Calculated properties

formula & space group & system & method & theoretical smallest direct gap [eV] \\
\hline
Sr2ZrPbO6 & Amm2 & on the lattice of Sr2ZrTiO6 & PBEsol0 & 4.622 \\